Calculated properties

- the reaction AlH(CH3)2* → AlH(CH3)* + CH3* on Al/Ni-terminated NiAl(110) precovered with 22.4 Ni per nm², 0.94 nm² cell: rev-vdW-DF2 (remark: the surface itself rearranges) r(Al···C) of the scissile bond in the transition structure 3.05 Å, magnitude of the imaginary vibrational wavenumber at the saddle point, slab kept rigid 69 cm⁻¹, q_Bader(ads) at the TS 0.64 e, zero-point vibrational energy correction to the forward reaction barrier -0.02 eV